Computed values

According to r2SCAN+U, K3Ni2SbO6 (C2/m) has a theoretical electronic band gap of 3.26 eV. According to r2SCAN+rVV10, the barium cerium arsenide BaCeAs2 (R-3m) (temperature: 300) has a largest principal value of the r2SCAN BTE lattice thermal conductivity tensor at 300 K of 9.02 W m-1 K-1, a direction-averaged phonon thermal conductivity of the isotopically pure crystal at 300 K from the Boltzmann transport equation with r2SCAN of 8.74 W m-1 K-1, a four-phonon (4ph) share of scattering among the phonons responsible for heat transport at 300 K from the Peierls–Boltzmann equation in r2SCAN of 10.6 %, a Λ at κ_cum/κL = 0.5 (r2SCAN phonon BTE, 300 K) of 34.4 nm, a lattice thermal conductivity κa at 300 K from r2SCAN BTE calculations of 9.02 W m-1 K-1 and a lattice thermal conductivity along the b axis at 300 K (BTE, r2SCAN) of 9.02 W m-1 K-1. According to DFT-r2SCAN, the manganese cobalt bismuth antimonide Mn7CoBi4Sb4 (C2/m) has a total magnetic moment per atom of 1.74 μB/atom. At the strained cells' levels (r2SCAN, without spin-orbit coupling) level, PdAu2Si2Se6 (Pbam) (temperature: 900, bands: hse06, carriers: holes, doping: 19) shows a deformation potential E_def of the valence band of 2.4 eV. At the derived from the Bethe-Salpeter equation (on r2SCAN's bands) and from G0W0 with the Bethe-Salpeter equation (from r2SCAN) level, As2Cl5 (P-1) shows a singlet–triplet splitting relative to the singlet energy of 57 %. At the r2SCAN+rVV10 level, RaBaSrPbTe4 (Pmma) shows a crystallographic density Dx of 6.01 g/cm^3 and a cohesive energy Ec of 4.00 eV per atom. At the r2SCAN+rVV10 level, RbCd7Tl3In3Sb13 (R3m) shows a volume of 32.8 Å3/atom. At the DFT-r2SCAN level, LiCu2Mn5Te8 (P-4m2) shows a total magnetic moment per atom of 1.38 μB/atom.